Computed values

RPBE + harmonic transition-state theory on rescaled r²SCAN geometries and vibrations run on additional N atom in a-W36Si14N50, neglecting quantum-mechanical tunneling, mean for the set of cells (remark: not checked against measurements; an unconverged hop may be higher; one hop may have a higher saddle; leaves out a cell with no converged saddle; exchange with the host's own atoms wasn't searched, and may be easier; for H in metallic glasses such barriers are mostly above the measured ones; a learned potential made the glass; may be off by several orders of magnitude) finished: lg(D/(m²·s⁻¹)) at 25 °C = -60.1, lg(D/(m²·s⁻¹)) at 100 °C = -49.4, lg(D/(m²·s⁻¹)) at 400 °C = -30.4